N solute occupying an interstice in the Σ9 (114)/[1-10] symmetric tilt GB of bcc Mo, GB coverage: 1 N/(0.21 nm²), loading: tension along the GB normal, T: 0 K, lateral lattice: fixed, bicrystal: 36 sites, min. width: 4.5 Å, GB spacing: 14 Å, strain reference: clean bicrystal length by r²SCAN => distance between the Mo-N neighbours that the load stretches most (at 0% strain) 2.23 Å, radius of the largest void, to the nearest nucleus (at 0% strain) 1.9 Å